Calculated properties

Calculations on the recoil ejection of C from the surface of diamond(111), with one H on each top C atom (surface-normal outward recoil, E_r = 25.55 eV, C with 4 C-C bonds to the surface, 1.59 Å below the topmost atom, lateral cell 0.88 nm², 0 K, one trajectory) with r2SCAN molecular dynamics yield a kinetic energy of C along the surface normal at t = 2.73 fs of 21.59 eV, a kinetic energy of C along the surface normal at t = 5.81 fs of 16.24 eV, a kinetic energy of C along the surface normal at t = 8.79 fs of 11.21 eV, a kinetic energy of C along the surface normal at t = 13.24 fs of 6.88 eV, a kinetic energy of C along the surface normal at t = 18.89 fs of 3.22 eV and a kinetic energy of C along the surface normal at t = 27.67 fs of 1.23 eV.